DFT results

* BaSr$_3$Mg$_2$AsP$_3$ [Cm, No. 8]: WC (remark: doubtful: it includes the strain energy of another functional's geometry) enthalpy of mixing ΔH$_{mix}$ from the Cm end members BaSr$_3$Mg$_2$As$_4$ and BaSr$_3$Mg$_2$P$_4$ 0.661 meV per atom
* BaSr$_3$Mg$_2$As$_2$P$_2$ [Cm, No. 8]: WC (remark: doubtful: it includes the strain energy of another functional's geometry) enthalpy of mixing ΔH$_{mix}$ from the Cm end members BaSr$_3$Mg$_2$As$_4$ and BaSr$_3$Mg$_2$P$_4$ -4.876 meV per atom